Within r²SCAN ΔSCF on r²SCAN+rVV10 geometries, an N atom (in C6H18N3Zr; bonded to 2 C and Zr, and to Si of the surface) of reacted Zr(NMe2)4 (split into C6H18FN3Zr (with F from the slab, on O and Si) and C2H6N (on Si)) on α-cristobalite SiO2(101) slab with a surface F density of 4.9 atoms/nm² (surface concentration Γ = 0.61 nm⁻²) (remark: its lab check passed, but had no case like this; other products may be lower) is found to have an EB(N 1s) (adsorbate-free surface E_vac = 0, calibrated to one experimental line) of 405.15 eV.
A surface N atom (bonded to 5 Ta, and to Mo of the adsorbate; 0.6 Å below the adsorbate-free surface's top heavy atom) beside the adsorbed product of the step MoO2Cl2 → MoO2Cl* + Cl* on clean c-TaN(100) with a distorted structure (surface concentration Γ = 0.65 nm⁻²) was studied in RPBE ΔSCF on r²SCAN+rVV10 geometries (remark: its lab check passed, but had no case like this; the thin slab distorts; the surface is metastable, as it has a lower form; the program warned about the relaxation's electronic state; the slab is probably too thin, so it may be 0.4 eV off; the product may have lower forms), where its N 1s binding energy (referenced to the Fermi level, calibrated to one measured line) equals 397.56 eV and its binding energy offset of the nitrogen 1s photoemission peak from the substrate's own peak equals -0.89 eV.
Within r²SCAN ΔSCF on r²SCAN+rVV10 geometries, an N atom (in C6H4N3; bonded to N and C) of reacted benzotriazole (split into C6H4N3 (on Hf) and H (on O)) on clean monoclinic HfO2(-111) surface (surface concentration Γ = 0.76 nm⁻²) (remark: its lab check passed, but had no case like this; other products may be lower) is found to have an EB(N 1s) (adsorbate-free surface E_vac = 0, calibrated to one experimental line) of 404.18 eV.
Within PBEsol ΔSCF on r²SCAN+rVV10 geometries, an N atom (in C8H24N4Ta; bonded to 2 C and Ta; N-C 1.45 to 1.46 Å, N-Ta 1.97 Å) of reacted Ta(NMe2)5 (split into C8H24N4Ta (on Ge) and C2H6N (on Ge)) on clean Ge(100)-p(2×2) with buckled dimers (surface concentration Γ = 0.78 nm⁻²) (remark: its lab check passed, but had no case like this; other products may be lower) is found to have an EB(N 1s) (adsorbate-free surface E_vac = 0, calibrated to one experimental line) of 403.68 eV.